DFT results

According to LAK ΔSCF on r²SCAN geometries, an O atom (neighbours Ga at 1.82 Å (which has 4 O), Zn at 1.92 Å (4 O), In at 2.10 Å (4 O); 2.59 Å from the defect) at an O vacancy holding one H (charge -1; as H on metal; the missing O was bonded to 2 In, 1 Ga and 1 Zn; nearest metals In at 1.3 Å, In at 2.1 Å, Ga at 2.3 Å, Zn at 2.7 Å and Ga at 3.4 Å) in a-InGaZnO4 model prepared by cooling at 3 K/ps (remark: not checked against measurements; a learned potential made the glass; metals trap two of the electrons, and in HSE06 such forms are almost never as stable as charge +1; without the cell's charged background, about 0.2 eV higher per unit of positive charge) has an O 1s BE shift vs. mean O BE of the defect-free film of -0.33 eV.
At the r²SCAN+rVV10 level, the etch step (*O)2Si(OH)2 + H3PO4(g) → (*O)Si(OH)2(OPO(OH)2) + *OH (H3PO4 breaking the Si-O back bond) on hydroxylated (0001) surface of α-quartz SiO2 with 9.7 geminal Si-OH groups per nm² (1.44 nm² cell) (remark: not checked against measurements) shows an adsorption energy of the pre-reaction complex (negative if exothermic) of -1.04 eV, an E_rxn (product minus isolated reactants) of 0.01 eV and a reaction energy at the most favourable site found (product relative to separated reactants) of -0.55 eV.